Ba$_4$TiTa$_3$O$_{12}$ (space group No. 123) by r²SCAN → minimum plasma frequency over polarization directions 2.96 eV, ω$_p$,mid/ω$_p$,max (principal values) 1, fraction of incident solar radiation absorbed by a flat surface 48 %, daylight transmittance at a film thickness of 10 nm 95 %, quasi-static Q$_{LSPR}$ (−ε$_1$/ε$_2$) at 633 nm 0.00, reflectance (633 nm) 18 %
Rh3Sn2Sb (space group P-62m) by GGA-PBEsol → magnetic moment per atom 0.0 μB per atom
Ag$_2$Mg$_2$Fe(AsO$_4$)$_3$ (space group No. 15) by r²SCAN+U → heat of formation -1.7 eV per atom
CdIn$_2$GeP$_4$ (space group No. 121) by HSE06 → heat of formation -0.2 eV per atom